{"compound": "4H-SiC", "system": "substitutional magnesium on the silicon site next to substitutional vanadium on the silicon site, 4H polytype, charge -2, spin 1/2, on the quasi-cubic site of Si and the quasi-cubic site of Si, about C1 symmetry, nucleus: V with 4 C at 1.85 to 2.01 Å, part of the defect and with the most spin", "method": "PBEsol on HSE06 geometries", "remark": "transition-metal guests' couplings missed their lab check; the orbital term is left out, and may be large", "A_iso(⁵¹V) [MHz]": -61.1, "b(⁵¹V) (A_∥ = a + 2b) [MHz]": -79.7}